Ge in place of one Ti atom 0.8 Å below the Si/Ti-terminated TiSi(210) surface, axes b < c < a
functional: rev-vdW-DF2
Ge height above the topmost atoms of the clean surface: -0.58 Å
shift of Ge from its lattice site: 0.38 Å
r(Ge–nearest Si): 2.55 Å
r(Ge–nearest Ti): 2.92 Å
Bader effective charge of Ge: -0.09 e
largest atomic displacement in the host lattice: 0.24 Å

Ge_Ti in TiSi2(131) (C54 phase, Si/Ti termination, site depth 4.6 Å), indexed with a < b < c
functional: rev-vdW-DF2
Ge height above the topmost atoms of the clean surface: -4.51 Å
shift of Ge from its lattice site: 0.15 Å
r(Ge–nearest Si): 2.58 Å
r(Ge–nearest Ti): 3.13 Å
Bader effective charge of Ge: -0.10 e
largest atomic displacement in the host lattice: 0.29 Å